{"formula": "(001) facet of monoclinic-phase HfO2, fluorinated to 7.6 bridging F per nm²", "case": "C atom (in C5HF6O2; bonded to O and 2 C; one of 2 alike) of reacted hexafluoroacetylacetone (enol) (split into C5HF6O2 (on Hf) and H (on O)), at a coverage of 0.95/nm²", "xc": "HSE06 ΔSCF on r²SCAN+rVV10 geometries", "remark": "its lab check passed, but had no case like this; one of several forms of this termination; the surface is metastable, as it has a lower form; other products may be lower; less sure, as electrons probably drifted into a level that the hole pulls down", "C 1s binding energy (referenced to the vacuum level of the adsorbate-free surface, calibrated to one measured line) [eV]": 293.56}
{"formula": "α-cristobalite SiO2(101) with 4.9 single silanols per nm²", "case": "C atom (in a molecule with no bond to the surface; bonded to 3 H and O; one of 3 alike) of intact adsorbed PO(OMe)3, coverage 0.61 per nm²", "xc": "PBEsol ΔSCF on r²SCAN+rVV10 geometries", "remark": "its lab check passed, but had no case like this", "C 1s binding energy (referenced to the vacuum level of the adsorbate-free surface, calibrated to one measured line) [eV]": 292.69}
{"formula": "hydroxylated m-ZrO2(-111) at a bridging OH coverage of 4.5 nm⁻²", "case": "C atom (in C3H9NOZr; bonded to 3 H and N) of the adsorbed product of the step (O)2Zr(NEtMe)2* + H2O → (O)2Zr(NEtMe)(OH)* + HNEtMe (earlier: Zr(NEtMe)4 binds at O-H and loses NEtMe as HNEtMe, then the grafted group loses NEtMe as HNEtMe to another O-H), at a coverage of 0.75/nm²", "xc": "r²SCAN ΔSCF on r²SCAN+rVV10 geometries", "remark": "its lab check passed, but had no case like this; the product may have lower forms", "C 1s binding energy (referenced to the vacuum level of the adsorbate-free surface, calibrated to one measured line) [eV]": 290.28}
{"formula": "adsorbate-free Ru (0001) facet", "case": "C atom (bonded to N and 3 C; one of 2 alike) of intact adsorbed W(NtBu)2(NMe2)2, at a coverage of 0.63/nm²", "xc": "PBEsol ΔSCF on r²SCAN+rVV10 geometries", "remark": "its lab check passed, but had no case like this; partly dissociated, with a bond stretched by over 18%; at best metastable, as a reacted form is lower", "binding energy of the C 1s photoemission line (zero at the Fermi level, calibrated using one measured line) [eV]": 285.75}